Q: What does PBE+D3(BJ) give for Ge1 Se4 Sn1 [P2/m, monoclinic] (-3% biaxial strain parallel to (100))?
A: The distance from Ge to its farthest first-shell neighbor is 2.577 Å and the out-of-plane strain normal to (100) is 3.384 %.